PtBeBr6(100) slab in Ibam / r²SCAN / ionization potential (IP) 6.9 eV
Sn8Ti13N7 in R-3m / r²SCAN / shear modulus of elasticity 67 GPa / E 170 GPa
Pt25Ni7 in R-3m / r²SCAN (remark: the magnetic order is undecided) / maximum atomic magnetic moment μ_max 1.18 μB / saturation magnetisation μ_0M_s 0.32 T / magnitude of the spin polarisation of the Fermi-level density of states 15 % / energy by which FM order is favored over the best competing order -1 meV per magnetic atom
ZnNiBa2 in R3m / r²SCAN+rVV10 / density 4.76 g cm⁻³ / energy above the lowest-energy combination of other phases 43 meV atom⁻¹ / E_coh 2.83 eV/atom / DOS at the Fermi level 0.63 per eV per atom
Bi4Re16Ta14Ti4K in P4/mmm / r²SCAN / density 15.17 g cm⁻³ / energy above the lowest-energy combination of other phases 25 meV atom⁻¹ / E_coh 7.14 eV/atom / DOS at the Fermi level 0.21 per eV per atom
NbNa2SbO6 in R-3 / r²SCAN / density 5.08 g cm⁻³ / energy above the lowest-energy combination of other phases 16 meV atom⁻¹ / E_coh 5.07 eV/atom
CoReTa2 in Fm-3m / r²SCAN / bulk modulus K 250 GPa
lanthanum orthotellurate (La2TeO6) in P21 / r²SCAN / formation energy -2.7 eV/atom
α-cristobalite silicon dioxide in P41212 / GW (G0W0@r²SCAN) / computed band-gap energy 9.6 eV; vs expt.: SiO2 (quartz, P3121): band gap = 9.0 eV (approximate)
TaGaCd2N4 in I-42m / HSE / computed E_g (direct) 2.71 eV
Th5BaN6 in C2/m / r²SCAN / formation energy -1.6 eV/atom
Mn11ScGe11O36B in P1 / HSE (remark: the magnetic order is undecided) / maximum atomic magnetic moment μ_max 4.24 μB / saturation magnetisation μ_0M_s 0.08 T / energy by which FM order is favored over the best competing order -20 meV per magnetic atom